Calculated properties

When HfTi₂NiPd₃As₄ in Pm, monoclinic is calculated with DFT-r2SCAN, the electron occupation of the 4d subshell per palladium atom is 9.1, the Pd 4d-band center vs. E_F (occupied states) is -3.96 eV, the electron occupation of the 4s subshell per arsenic atom is 1.6, the As 4s-band center vs. E_F (occupied states) is -12.16 eV, the electron occupation of the 4p subshell per arsenic atom is 3.8 and the As 4p-band center vs. E_F (occupied states) is -4.30 eV.
When Cu₃SnSeS₃ in Cm, monoclinic is calculated with DFT-r2SCAN, the ε″ (interband, 3 eV) is 4.0 and the ε″ (interband, 5 eV) is 7.8.
When Ta2MoMn in Fm-3m is calculated with DFT-r2SCAN, the formation energy per atom is -0.1 eV/atom.
When Ni₂ZrGe in P6₃/mmc, hexagonal is calculated with DFT-r2SCAN, the shortest Ni–Ge bond length is 2.43 angstrom and the shortest Ni–Zr bond length is 2.68 angstrom.